WS₂ (2H, freestanding monolayer, 2% biaxial compression) with F in place of one S atom / HSE06 (remark: not checked against measurements) / neutral formation energy from F₂ gas and α-S: -0.01 eV
Zr on Mo's site beside O on S's site in free-standing monolayer 2H-MoS₂ / HSE06 (remark: not checked against measurements) / formation energy when neutral (from hcp Zr, O2 gas, bcc Mo and α-S): -1.75 eV
Al on Se's site in free-standing monolayer InSe / rev-vdW-DF2 (remark: a lower bound, as the guest's own compounds aren't counted; not checked against measurements) / defect formation energy in the neutral charge state, In-rich limit, bulk fcc Al as the Al reservoir: 2.04 eV / defect formation energy in the neutral charge state, Se-rich limit, bulk fcc Al as the Al reservoir: 2.93 eV
(Co_MoV_Te) pair in suspended monolayer 2H-MoTe₂ / HSE06 (remark: a hybrid suits the metal reservoir poorly; a lower bound, as the guest's own compounds aren't counted; not checked against measurements) / E_f(q = 0), Mo-rich, μ_Co = μ(hcp Co): 2.86 eV / E_f(q = 0), Te-rich, μ_Co = μ(hcp Co): 2.36 eV
OH on S's site in free-standing monolayer GeS (puckered) / r2SCAN+rVV10 (remark: a lower bound, as the guest's own compounds aren't counted; not checked against measurements) / neutral-defect formation energy (germanium-rich, O from gaseous O₂, H from gaseous H₂): -1.08 eV / neutral-defect formation energy (sulfur-rich, O from gaseous O₂, H from gaseous H₂): -0.76 eV
Cr_W in free-standing monolayer 2H-WTe₂ / HSE06 (remark: a hybrid suits the metal reservoir poorly; not checked against measurements) / E_f(q=0), references bcc Cr and bcc W: 0.41 eV
cross-layer Cl_SeV_Se complex in suspended monolayer 2H-MoSe₂ / rev-vdW-DF2 (remark: a lower bound, as the guest's own compounds aren't counted; not checked against measurements) / neutral defect formation energy (Mo-rich, Cl from Cl₂ gas): 0.92 eV / neutral defect formation energy (Se-rich, Cl from Cl₂ gas): 2.77 eV
Si replacing one Sn atom in isolated 1L puckered SnSe / HSE06 (remark: not checked against measurements) / formation energy when neutral (from diamond-structure Si and α-Sn): 1.01 eV
Pb_W in free-standing monolayer 2H-WSe₂ / r2SCAN+rVV10 (remark: not checked against measurements) / E_form (neutral, vs. fcc Pb and bcc W): 5.20 eV
Si substitutional at the Sn site of freestanding single-layer SnO / rev-vdW-DF2 (remark: the same atoms are lower as another defect; not checked against measurements) / formation energy when neutral (from diamond-structure Si and α-Sn): -0.50 eV
Pt-substitutional Os in freestanding ML 1T-PtS₂ / r2SCAN+rVV10 (remark: a lower bound, as the guest's own compounds aren't counted; not checked against measurements) / E_f(q = 0), Pt-rich, μ_Os = μ(hcp Os): 1.46 eV / E_f(q = 0), S-rich, μ_Os = μ(hcp Os): 0.36 eV
freestanding hexagonal BN monolayer with one B atom replaced by Ga and one H atom adsorbed next to it / r2SCAN+rVV10 (remark: depends on the cell's size; not checked against measurements) / formation energy when neutral (from solid Ga, H2 gas and α-B): 4.61 eV
OH on Se's site in free-standing monolayer GeSe (puckered) / r2SCAN+rVV10 (remark: a lower bound, as the guest's own compounds aren't counted; not checked against measurements) / neutral-defect formation energy (germanium-rich, O from gaseous O₂, H from gaseous H₂): -1.02 eV / neutral-defect formation energy (selenium-rich, O from gaseous O₂, H from gaseous H₂): -0.85 eV